We ran PBE+U on monoclinic Tl2FeNiO4 (C2/c, No. 15) and found that its largest single-site spin moment (m_max) is 3.710 μ_B. When cubic LaFeAl2O6 (Fm-3m, No. 225) is calculated with r2SCAN meta-GGA (remark: not the ground state), the largest single-site spin moment (m_max) is 3.894 μ_B. When AgCuVF6 (P42nm) is calculated with r2SCAN meta-GGA, the largest single-site spin moment (m_max) is 1.730 μ_B. We ran HSE06 hybrid DFT on monoclinic BaMnAsCl (Cm, No. 8) (+1.2% (001) biaxial strain) and found that its largest single-site spin moment (m_max) is 4.426 μ_B. We ran GGA-PBEsol on alpha-Cr2O3 (-0.5% (0001) biaxial strain) and found that its largest single-site spin moment (m_max) is 2.418 μ_B, its E_strained − E_unstrained is 0.426 meV/atom and its average of the two in-plane principal stresses (tension taken as positive) is -1.192 GPa. As measured, unstrained Cr2O3 (R-3c) has an ordered moment of 2.76 μB (for Cr, extrapolated to 0 K). We ran GGA-PBEsol on FeLa2BiO6 (R-3) (-1.6% uniaxial strain along [1-100]) and found that its largest single-site spin moment (m_max) is 3.734 μ_B, its E_strained − E_unstrained is 1.656 meV/atom and its uniaxial normal stress (compression negative) is -2.244 GPa. When monoclinic Ba6Y2Cr4O15 (C2, No. 5) is calculated with r2SCAN meta-GGA, the largest single-site spin moment (m_max) is 2.780 μ_B. When orthorhombic MnNiF4 (Cmmm, No. 65) (ε_[100] = -0.8%, uniaxial) is calculated with PBE+U, the largest single-site spin moment (m_max) is 4.685 μ_B. When rhombohedral NiPSe3 (R3, No. 146) ((0001) plane strained biaxially by +1.5%, remaining dimensions unchanged) is calculated with TASK, the largest single-site spin moment (m_max) is 1.406 μ_B. We ran r2SCAN meta-GGA on Sr4Co6O13 (Fmm2) and found that its largest single-site spin moment (m_max) is 2.850 μ_B. When tetragonal MnCd2S3 (I-4m2, No. 119) is calculated with GGA-PBEsol, the largest single-site spin moment (m_max) is 3.825 μ_B. We ran PBEsol+U on tetragonal KCoO2 (I-4, No. 82) (+1.5% (001) biaxial strain) and found that its largest single-site spin moment (m_max) is 2.803 μ_B.